Calculations on the N_Ge–Ga_Ge center in alpha-Ge (at the measured lattice, charge -1, spin 1/2, about C3v symmetry, nucleus: Ge with 1 N at 2.08 Å and 3 Ge at 2.50 Å, with the most spin, mean of 3 alike) with DD-PBE0 on HSE06 geometries (remark: the cell is far too small for this state; sensitive to the k-mesh; the isotropic part lacks core polarization) yield an isotropic ⁷³Ge hyperfine coupling a of -56.5 MHz and an axial ⁷³Ge hyperfine coupling b (A∥ = a + 2b) of -1.84 MHz.